monoclinic ordered AlP₀.₇₅As₀.₂₅ (space group Cm), (010) facet, d_slab = 7.9 Å
functional: PBE
E_vac − E_CBM: 4.31 eV